compound  method  remark  distance to the nearest Cu atom (at the easiest hop's saddle) [Å]  height above the clean surface's outermost atom (at the easiest hop's saddle) [Å]  Bader charge (at the easiest hop's saddle) [e]  magnitude of its Hirshfeld spin moment (at the easiest hop's saddle) [μB]
lone W adatom on the Si-alloyed Cu(111) surface, with Si in 25% of top-layer sites  r2SCAN+rVV10  functionals disagree on its spin; the added element's arrangement is assumed  2.52  2.05  0.29  4.01